SevenNet-l3i5 (machine-learned potential) gives a freestanding sheet of indium monoselenide (remark: without LO-TO splitting) a highest optical phonon frequency at Γ of 204 1/cm.